Simulation summary

Ga2Si2O7 [C2/m, #12]
functional: SevenNet-0 (machine-learned potential)
remark: without LO-TO splitting
top optical phonon: 1169 cm⁻¹

MgSe2 [R-3m, #166]
functional: DFT (LDA)
volume: 24.5 Å³ per atom

ordered Hf0.75Ti0.25N [Cmmm, #65]
functional: DFT-HSE06
volume: 11.1 Å³ per atom

TiRhCu2 [P4/nmm]
functional: MACE-MPA-0 (machine-learned potential)
lowest optical phonon at the zone centre (negative if imaginary): 77.41 cm⁻¹